Computed values

Cs2RbKCl2F2 in P2/m, No. 10 was studied in PBEsol (remark: doubtful: the cell and its end members may not have kept one structure), where its energy relative to the composition-weighted average of Cs2RbKF4 and Cs2RbKCl4 in their P2/m forms equals 97.18 meV per atom.

Cs2RbKClF3 in Pm, No. 6 was studied in PBEsol+D3(BJ), where its energy relative to the composition-weighted average of Cs2RbKF4 and Cs2RbKCl4 in their P2/m forms equals 49.42 meV per atom.